Calculated properties

Calculations on the (001) surface of CaCu4P2 (P42/mnm) (7.5 Å film) with BLYP (remark: doubtful) yield a work function of 3.90 eV.
Calculations on the (101) surface of TaRu3Ge2 (P4/mmm) (11.4 Å film) with hybrid DFT (HSE06) yield a work function of 4.59 eV.
With DFT (r2SCAN), we obtain for the (110) facet of TaRuCoGa (No. 216) (6.4 Å thick film) (remark: doubtful) a work function of 4.55 eV.
With hybrid DFT (HSE06), we obtain for the (110) surface of Ti2Ag5 (I4/mmm) (4.1 Å film) a work function of 4.01 eV.
With r2SCAN+D3(BJ), we obtain for a sheet of PdZrMoSe6 (Cm) (1 layer) (remark: doubtful) a work function of 5.65 eV.
Calculations on the (101) facet of AgZn4 (No. 139) (8.2 Å thick film) with DFT (r2SCAN) yield a work function of 4.38 eV.
Calculations on the (110) facet of Pd2ZnIn (No. 225) (4.4 Å thick film) with DFT-LDA yield a work function of 4.74 eV.
Calculations on the (100) facet of CaHf2Ir2 (No. 139) (8.8 Å thick film) with DFT (r2SCAN) yield a work function of 3.45 eV.
Calculations on the (010) facet of LaBi2Sb2 (No. 63) (13.7 Å thick film) with DFT-LDA yield a work function of 4.44 eV.
Calculations on the (001) surface of Au2Ag8Zn (C2/m) (12.3 Å film) with hybrid DFT (HSE06) yield a work function of 4.20 eV.
With DFT-LDA, we obtain for the (001) surface of ScSnTe (P4/nmm) (8.8 Å film) a work function of 5.02 eV.
Calculations on the (11-20) facet of ordered Ta1.5Nb0.5CN (No. 187) (7.4 Å thick film) with hybrid DFT (HSE06) yield a work function of 4.37 eV.
With DFT (r2SCAN), we obtain for the (010) surface of La2RhGa (P21/m) (5.9 Å film) a work function of 2.75 eV.
With r2SCAN+D3(BJ)-ATM, we obtain for the (11-20) surface of In2AlN3 (P-3m1) (9.4 Å film) a work function of 4.65 eV.
With r2SCAN+D3(BJ), we obtain for the (110) facet of Zr2Al3 (No. 83) (9.4 Å thick film) a work function of 3.60 eV.
Calculations on a nanosheet of W2ReS3Se3 (No. 8) (1L) with rVV10 (remark: doubtful) yield a work function of 3.96 eV.
With rev-vdW-DF2, we obtain for the (100) surface of PtPb2 (I4/mcm) (7.0 Å film) a work function of 3.72 eV.
Calculations on the (010) facet of WMo2Ge6 (No. 71) (4.1 Å thick film) with optB88-vdW yield a work function of 4.65 eV.
With DFT (PBEsol), we obtain for the (110) facet of NbAu2Ag (No. 123) (4.1 Å thick film) a work function of 4.54 eV.
Calculations on the (100) facet of Ca2Pt2Sn (No. 71) (4.4 Å thick film) with DFT (PBEsol) yield a work function of 3.35 eV.
With HSEsol, we obtain for the (11-20) facet of Mn2IrN (No. 187) (11.9 Å thick film) (remark: doubtful: this k-mesh is coarse for a metal) a work function of 4.02 eV.
Calculations on the (100) surface of Ta3Ge2 (P4/mbm) (6.8 Å film) with r2SCAN+SOC yield a work function of 4.48 eV.
With DFT (PBEsol), we obtain for the (100) surface of HfZr5N5 (C2/m) (14.5 Å film) a work function of 2.94 eV.
With DFT-LDA, we obtain for Nb(Cr)× in a sheet of NbCr2Se6 (cell size N_atoms = 27) a work function of 5.48 eV.
With hybrid DFT (HSE06), we obtain for the (010) facet of WRh5 (No. 38) (6.8 Å thick film) a work function of 4.45 eV.
Calculations on the (101) surface of Sr4SnP (P4/mmm) (8.7 Å film) with MS-B86bl yield a work function of 1.69 eV.
With DFT (r2SCAN), we obtain for a neutral Hf-on-Ta antisite in a sheet of Hf2TaSe6 (36-atom cell) a work function of 5.01 eV.
With DFT (r2SCAN), we obtain for the (10-10) surface of TaMnGe (P-62m) (22.2 Å film) (remark: doubtful) a work function of 4.21 eV.
Calculations on the (100) facet of CrB (No. 63) (8.7 Å thick film) with DFT (PBEsol) yield a work function of 4.67 eV. In experiments on CrB (Cmcm), the work function is 3.03 eV (298 K).
Calculations on the (11-20) facet of PtB (No. 164) (9.2 Å thick film) with DFT (r2SCAN) yield a work function of 5.11 eV.
With DFT-LDA, we obtain for the (111) facet of ordered W0.5Mo0.5 (No. 227) (10.9 Å thick film) a work function of 3.92 eV.
With DFT (r2SCAN), we obtain for the (101) facet of Mg3Zr4 (No. 139) (9.1 Å thick film) a work function of 3.37 eV.